{"compound": "TiP2S6", "space_group": "R3", "system": "isolated sheet, 1 monolayer", "method": "PET-MAD-S 1.6+D3(BJ) (machine-learned potential)", "cleavage energy [J m⁻²]": 0.32}
{"compound": "Te2SeO7", "space_group": "Pmn2_1", "system": "isolated sheet, 1 monolayer", "method": "r2SCAN+D3(BJ)", "cleavage energy [J m⁻²]": 0.68}